Within DD-r²SCANH, w-BAs is found to have a calculated minimum direct energy gap of 2.999 eV. When BAs (F-43m) is measured, the smallest direct gap is 4.12 eV (298 K, ellipsometry).